[r²SCAN] WSiO₅ (space group Cc, No. 9): effective static dielectric constant seen by a point charge = 10.2
[r2SCAN+rVV10] ordered Mg₀.₇₅Hg₀.₂₅Te (space group P4̄3m, No. 215): effective static dielectric constant seen by a point charge = 10.0
[r²SCAN] ordered ZnSiAs₀.₅P₁.₅ (space group C2, No. 5): effective static dielectric constant seen by a point charge = 11.6
[r²SCAN] AsTeS₂ (space group P1, No. 1): effective static dielectric constant seen by a point charge = 6.5